Calculated properties

## elementary step PF2O* + * → PF2* + O* on Ru(0001)
rev-vdW-DF2 results
remark: not checked against measurements
reaction energy with each species adsorbed separately: -0.31 eV